Calculated properties

Y$_2$CoC (Cmcm, no. 63), face: (0 1 0), rich: C
functional: r2SCAN
surface energy of the most stable (010) termination in the C-rich limit: 0.63 J/m2
WF of the (010) termination with the lowest surface energy at the C-rich chemical potential limit: 2.78 eV